Relaxed structures from a DFT study of the reaction OMe* → H2C=O* + H* (ligand's decomposition on a metal; following MeOH → OMe* + H) on bare Rh(111)

They can include metastable forms and reference structures, such as a clean host or a free molecule. Learned potentials proposed many of the starting structures, and made any amorphous part.

A slab (CH3ORh64, net moment 1.4 μB), relaxed in r2SCAN+rVV10 with the first 32 atoms held:
69
Lattice="10.7142 0 0 -5.3571 9.2788 0 0 0 22.5" pbc="T T F"
Rh 0 1.546 6
Rh 2.679 1.546 6
Rh 5.357 1.546 6
Rh 8.036 1.546 6
Rh -1.339 3.866 6
Rh 1.339 3.866 6
Rh 4.018 3.866 6
Rh 6.696 3.866 6
Rh -2.679 6.186 6
Rh 0 6.186 6
Rh 2.679 6.186 6
Rh 5.357 6.186 6
Rh -4.018 8.506 6
Rh -1.339 8.506 6
Rh 1.339 8.506 6
Rh 4.018 8.506 6
Rh 1.339 0.773 8.187
Rh 4.018 0.773 8.187
Rh 6.696 0.773 8.187
Rh 9.375 0.773 8.187
Rh 0 3.093 8.187
Rh 2.679 3.093 8.187
Rh 5.357 3.093 8.187
Rh 8.036 3.093 8.187
Rh -1.339 5.413 8.187
Rh 1.339 5.413 8.187
Rh 4.018 5.413 8.187
Rh 6.696 5.413 8.187
Rh -2.679 7.732 8.187
Rh 0 7.732 8.187
Rh 2.679 7.732 8.187
Rh 5.357 7.732 8.187
Rh 0 0.004 10.336
Rh 2.684 0.002 10.337
Rh 8.03 0.002 10.337
Rh 1.345 2.321 10.341
Rh 4.026 2.313 10.342
Rh 6.688 2.313 10.341
Rh 9.368 2.321 10.341
Rh 0 4.64 10.34
Rh 5.357 4.635 10.324
Rh -4.017 6.959 10.337
Rh -1.336 6.958 10.343
Rh 1.336 6.958 10.343
Rh 4.016 6.959 10.337
Rh 0 9.276 10.337
Rh 2.701 4.626 10.38
Rh 8.013 4.626 10.38
Rh 2.659 1.545 12.491
Rh 8.055 1.545 12.491
Rh 0 1.558 12.498
Rh -1.344 3.868 12.5
Rh 1.344 3.868 12.5
Rh -2.68 6.198 12.498
Rh 0 6.16 12.522
Rh 2.68 6.199 12.498
Rh 5.357 6.24 12.484
Rh -4.017 8.517 12.493
Rh -1.362 8.527 12.517
Rh 1.361 8.527 12.517
Rh 4.017 8.517 12.493
Rh 5.357 1.538 12.579
Rh 4.034 3.904 12.557
Rh 6.68 3.904 12.557
H 0.001 7.732 13.48
O 5.358 3.673 14.215
C 5.359 2.32 14.487
H 4.442 1.999 14.993
H 6.276 1.999 14.992

A slab (CH3ORh64, net moment 1.2 μB), relaxed in r2SCAN+rVV10 with the first 32 atoms held:
69
Lattice="10.7142 0 0 -5.3571 9.2788 0 0 0 22.5" pbc="T T F"
Rh 0 1.546 6
Rh 2.679 1.546 6
Rh 5.357 1.546 6
Rh 8.036 1.546 6
Rh -1.339 3.866 6
Rh 1.339 3.866 6
Rh 4.018 3.866 6
Rh 6.696 3.866 6
Rh -2.679 6.186 6
Rh 0 6.186 6
Rh 2.679 6.186 6
Rh 5.357 6.186 6
Rh -4.018 8.506 6
Rh -1.339 8.506 6
Rh 1.339 8.506 6
Rh 4.018 8.506 6
Rh 1.339 0.773 8.187
Rh 4.018 0.773 8.187
Rh 6.696 0.773 8.187
Rh 9.375 0.773 8.187
Rh 0 3.093 8.187
Rh 2.679 3.093 8.187
Rh 5.357 3.093 8.187
Rh 8.036 3.093 8.187
Rh -1.339 5.413 8.187
Rh 1.339 5.413 8.187
Rh 4.018 5.413 8.187
Rh 6.696 5.413 8.187
Rh -2.679 7.732 8.187
Rh 0 7.732 8.187
Rh 2.679 7.732 8.187
Rh 5.357 7.732 8.187
Rh 2.676 0.002 10.339
Rh 8.033 0.009 10.348
Rh 10.707 0.005 10.344
Rh 1.332 2.318 10.339
Rh 4.02 2.32 10.342
Rh 6.705 2.314 10.331
Rh 9.366 2.317 10.348
Rh -0.012 4.637 10.335
Rh 2.681 4.638 10.333
Rh 5.358 4.637 10.342
Rh -1.345 6.962 10.339
Rh 1.335 6.971 10.335
Rh 4.016 6.966 10.339
Rh 6.693 6.96 10.34
Rh 5.359 0.025 10.37
Rh 8.015 4.624 10.37
Rh 2.666 1.543 12.493
Rh 0.037 1.56 12.521
Rh -1.321 3.893 12.493
Rh 1.333 3.875 12.491
Rh 3.975 3.891 12.478
Rh -2.684 6.185 12.498
Rh -0.003 6.187 12.495
Rh 2.668 6.187 12.492
Rh 5.353 6.198 12.493
Rh -4.002 8.496 12.502
Rh -1.342 8.51 12.498
Rh 1.324 8.476 12.493
Rh 4.025 8.467 12.52
Rh 8.048 1.539 12.641
Rh 5.364 1.558 12.551
Rh 6.69 3.854 12.551
H 9.402 0.757 13.519
O 6.115 2.656 14.211
C 7.279 1.984 14.515
H 7.085 1.038 15.031
H 8.002 2.624 15.031

A slab (CH3ORh64, net moment 1.3 μB), relaxed in r2SCAN+rVV10 with the first 32 atoms held:
69
Lattice="10.7142 0 0 -5.3571 9.2788 0 0 0 22.5" pbc="T T F"
Rh 0 1.546 6
Rh 2.679 1.546 6
Rh 5.357 1.546 6
Rh 8.036 1.546 6
Rh -1.339 3.866 6
Rh 1.339 3.866 6
Rh 4.018 3.866 6
Rh 6.696 3.866 6
Rh -2.679 6.186 6
Rh 0 6.186 6
Rh 2.679 6.186 6
Rh 5.357 6.186 6
Rh -4.018 8.506 6
Rh -1.339 8.506 6
Rh 1.339 8.506 6
Rh 4.018 8.506 6
Rh 1.339 0.773 8.187
Rh 4.018 0.773 8.187
Rh 6.696 0.773 8.187
Rh 9.375 0.773 8.187
Rh 0 3.093 8.187
Rh 2.679 3.093 8.187
Rh 5.357 3.093 8.187
Rh 8.036 3.093 8.187
Rh -1.339 5.413 8.187
Rh 1.339 5.413 8.187
Rh 4.018 5.413 8.187
Rh 6.696 5.413 8.187
Rh -2.679 7.732 8.187
Rh 0 7.732 8.187
Rh 2.679 7.732 8.187
Rh 5.357 7.732 8.187
Rh 0 0.004 10.336
Rh 2.683 0.005 10.335
Rh 5.357 0 10.341
Rh 8.031 0.006 10.335
Rh 1.348 2.321 10.34
Rh 4.029 2.312 10.347
Rh 6.685 2.313 10.347
Rh 9.366 2.321 10.34
Rh 0 4.639 10.339
Rh 5.357 4.635 10.323
Rh -4.018 6.96 10.335
Rh -1.337 6.959 10.335
Rh 1.337 6.959 10.335
Rh 4.018 6.96 10.335
Rh 2.701 4.624 10.378
Rh 8.013 4.624 10.378
Rh 2.649 1.547 12.491
Rh 8.066 1.547 12.491
Rh 0 1.557 12.497
Rh -1.342 3.869 12.499
Rh 1.343 3.869 12.499
Rh -2.666 6.205 12.493
Rh 0 6.173 12.493
Rh 2.667 6.206 12.493
Rh 5.357 6.241 12.481
Rh -4.015 8.518 12.493
Rh -1.362 8.493 12.52
Rh 1.362 8.493 12.521
Rh 4.015 8.518 12.493
Rh 5.357 1.55 12.649
Rh 4.035 3.908 12.554
Rh 6.68 3.908 12.553
H 0.001 9.257 13.515
O 5.357 3.736 14.22
C 5.358 2.396 14.532
H 4.441 2.089 15.045
H 6.274 2.089 15.046

A slab (CH3ORh64, net moment 1.4 μB), relaxed in r2SCAN+rVV10 with the first 32 atoms held:
69
Lattice="10.7142 0 0 -5.3571 9.2788 0 0 0 22.5" pbc="T T F"
Rh 0 1.546 6
Rh 2.679 1.546 6
Rh 5.357 1.546 6
Rh 8.036 1.546 6
Rh -1.339 3.866 6
Rh 1.339 3.866 6
Rh 4.018 3.866 6
Rh 6.696 3.866 6
Rh -2.679 6.186 6
Rh 0 6.186 6
Rh 2.679 6.186 6
Rh 5.357 6.186 6
Rh -4.018 8.506 6
Rh -1.339 8.506 6
Rh 1.339 8.506 6
Rh 4.018 8.506 6
Rh 1.339 0.773 8.187
Rh 4.018 0.773 8.187
Rh 6.696 0.773 8.187
Rh 9.375 0.773 8.187
Rh 0 3.093 8.187
Rh 2.679 3.093 8.187
Rh 5.357 3.093 8.187
Rh 8.036 3.093 8.187
Rh -1.339 5.413 8.187
Rh 1.339 5.413 8.187
Rh 4.018 5.413 8.187
Rh 6.696 5.413 8.187
Rh -2.679 7.732 8.187
Rh 0 7.732 8.187
Rh 2.679 7.732 8.187
Rh 5.357 7.732 8.187
Rh 0.001 -0.001 10.337
Rh 5.353 0.005 10.341
Rh -1.34 2.321 10.336
Rh 1.343 2.322 10.324
Rh 4.019 2.33 10.342
Rh 6.692 2.323 10.337
Rh -2.679 4.643 10.342
Rh 2.688 4.636 10.342
Rh 5.359 4.641 10.337
Rh -4.015 6.957 10.343
Rh -1.34 6.959 10.34
Rh 1.341 6.953 10.341
Rh 4.019 6.954 10.337
Rh 2.675 9.277 10.336
Rh 2.679 0.026 10.38
Rh 0.023 4.627 10.38
Rh -0.047 1.52 12.484
Rh 5.368 1.531 12.492
Rh 8.025 1.541 12.492
Rh 6.689 3.836 12.517
Rh -1.35 3.858 12.498
Rh -2.656 6.198 12.523
Rh 0 6.181 12.5
Rh 2.671 6.203 12.491
Rh 5.327 6.194 12.518
Rh -4.03 8.5 12.499
Rh -1.343 8.509 12.5
Rh 1.329 8.5 12.498
Rh 4.008 8.499 12.493
Rh 2.637 1.542 12.557
Rh 1.314 3.833 12.557
Rh 4.025 3.87 12.579
H 6.698 5.417 13.481
O 2.177 2.803 14.215
C 3.348 3.48 14.487
H 4.084 2.846 14.993
H 3.168 4.434 14.993
